First-principles data

| Formula | System | Theory | Remark | Result |
|---|---|---|---|---|
| reaction of adsorbed MoO₂Cl₂ with adsorbed B to give adsorbed MoO₂Cl and adsorbed BCl on Mo(110) pre-covered with 23.2 B atoms per nm² | 1.12 nm² cell | RPBE//rev-vdW-DF2 | the barrier may be far too high, as the path may not begin at the reactant's lowest pose | barrier height from the separately adsorbed reactants 1.23 eV; ETS(covered) − ETS(clean), both relative to the gas phase 1.73 eV |
| surface step MoI₄* + Si* → MoI₃* + SiI* on the Mo/Si-terminated (110) surface of tetragonal MoSi₂ | - | r2SCAN+rVV10//rev-vdW-DF2 | the same calculation in rev-vdW-DF2 missed its lab check | barrier height from the separately adsorbed reactants 1.20 eV |
| reaction Ni(tmeda)Cl2* + Al* → Ni(tmeda)Cl* + AlCl* on Al/Ni-terminated NiAl(110) precovered with 12.2 Al per nm² | 1.64 nm² cell, tmeda: tetramethylethylenediamine | rev-vdW-DF2 | this method missed its lab check on clean surfaces' barriers; an adsorbed state may be short-lived; it may split as it lands; the surface itself rearranges | barrier height from the separately adsorbed reactants 0.39 eV |
| Langmuir–Hinshelwood step Al(CH₃CH(CH₂)CH₃)3* + NiCl₂* → Al(CH₃CH(CH₂)CH₃)3Cl* + NiCl* on the Al-terminated Ni₂Al₃(101̄1) slab | - | optB88-vdW//rev-vdW-DF2 | the same calculation in rev-vdW-DF2 missed its lab check; the barrier may be far too high, as the path may not begin at the reactant's lowest pose; only an estimate, as no saddle converged | barrier height from the separately adsorbed reactants 0.52 eV |